DFT results

compound & space group & case & method & result \\
\hline
Si5GeP8 & R-3m & - & WC & density of states within about 0.4 eV of the Fermi level 0.379 states/eV per atom; energy of mixing from Ge3P4 and Si3P4 in the Fd-3m structure 11.46 meV/atom \\
ordered InP0.75Sb0.25 & No. 160 & - & PET-MAD-S 1.6 (machine-learned potential) & bulk modulus 58 GPa \\
SiGeN2O & No. 1 & under biaxial strain of +0.75% in the (001) plane & GGA-PBEsol & volume 12.4 Å³ per atom \\
Sn5SSe2Te2 & No. 160 & - & r²SCAN & volume 29.1 Å³ per atom \\
Zr2CoNi & No. 11 & under biaxial strain of -0.5% in the (001) plane & MACE-MPA-0 (machine-learned potential) & lowest optical phonon at the zone centre (negative if imaginary) 72.61 cm⁻¹ \\
YNbO4 & No. 141 & - & HSE06+BSE & binding energy of the lowest direct exciton 0.832 eV; energy of the lowest bright exciton 5.032 eV; refractive index at 589 nm with excitons 2.053 \\
Li2AuInCl6 & No. 146 & - & DFT-LDA & theoretical band gap 1.83 eV \\
PbTiF6 & No. 225 & - & MVS & theoretical band gap 3.88 eV \\